DFT results

Crystal & Symmetry & Functional & Result \\
\hline
CrRh7 & Fm-3m & r2SCAN meta-GGA & 11 component of the elastic stiffness tensor in Voigt notation 407 GPa; 12 component of the elastic stiffness tensor in Voigt notation 183 GPa; 44 component of the elastic stiffness tensor in Voigt notation 192 GPa \\
LaHgSi & Cmcm & r2SCAN meta-GGA & real part of the relative permittivity at 633 nm -5.1; imaginary permittivity ε″ at 633 nm 24 \\